DFT results

r2SCAN+rVV10 predicts that a single Cu adatom on W(110) with Si in a quarter of its top layer (remark: the added element's arrangement is assumed) has a distance to the nearest Si atom (at the easiest hop's saddle) of 2.24 Å, a height above the clean surface's outermost atom (at the easiest hop's saddle) of 1.71 Å, a Bader charge (at the easiest hop's saddle) of -0.24 e and a magnitude of its Hirshfeld spin moment (at the easiest hop's saddle) of 0.00 μB.